Calculated properties

| compound | symmetry | case | method | result |
|---|---|---|---|---|
| ZrSiC2 | P3m1, #156 | -1.2% equibiaxial strain in (0001) | AM05 | strain energy 2.709 meV/atom; mean biaxial stress (tension positive) -2.693 GPa |
| zinc-blende CdSe | - | +3% [111] uniaxial strain, lateral dimensions fixed | r2SCAN | strain energy 5.886 meV/atom; uniaxial stress (tension positive) 2.398 GPa |
| LiTaIrAl intermetallic | F-43m, #216 | +3% equibiaxial strain in (001) | PET-MAD-S 1.6 (machine-learned potential) | strain energy 17.89 meV/atom; mean biaxial stress (tension positive) 6.526 GPa |
| Sn2OFBr | Cmme, #67 | applied [010]–[001] shear of +3.6% | SevenNet-l3i5 (machine-learned potential) | strain energy -1.004 meV/atom; σ_shear 0.116 GPa |